Simulation summary

GeW2O6 (C2/c) / r2SCAN+U / shear modulus: 76 GPa / Young's modulus: 189 GPa
Cs₃CuO₃ (P2₁/c) / r2SCAN+U / shear modulus: 12 GPa / Young's modulus: 32 GPa
Hf₅VC₆ (C2/m) / DFT-r2SCAN / shear modulus: 195 GPa / Young's modulus: 465 GPa
Ni₄Si₃P (Pm) / DFT-r2SCAN / shear modulus: 84 GPa / Young's modulus: 217 GPa
As₂Se₂S (P2₁) / r2SCAN+rVV10 / shear modulus: 9 GPa / Young's modulus: 22 GPa
LiIn₄Se₅ (R3̄m) / DFT-r2SCAN / shear modulus: 22 GPa / Young's modulus: 56 GPa
SrGe₂As₂ (P4₂mc) / DFT-r2SCAN / shear modulus: 28 GPa / Young's modulus: 71 GPa
Lu₅Zr₂TiN₈ (R3̄m) / DFT-r2SCAN / shear modulus: 165 GPa / Young's modulus: 394 GPa
K₂Ba₃Ta₂W₂O₁₅ (P3̄m1) / DFT-r2SCAN / shear modulus: 70 GPa / Young's modulus: 179 GPa
Mn₂SnO₆ (P3̄1m) / r2SCAN+U / shear modulus: 124 GPa / Young's modulus: 314 GPa
Lu2Co3Ni (P4332) / DFT-r2SCAN / shear modulus: 28.1 GPa / Young's modulus: 78.5 GPa
HgCd2SeS2 (P3m1) / r2SCAN+rVV10 / shear modulus: 15 GPa / Young's modulus: 40 GPa